| Compound | Symmetry | System | Functional | Theoretical band gap [eV] |
|---|---|---|---|---|
| Ga3Al4P6As | R3m | +2.4% (0001) biaxial strain | GW (G0W0@r2SCAN) | 2.01 |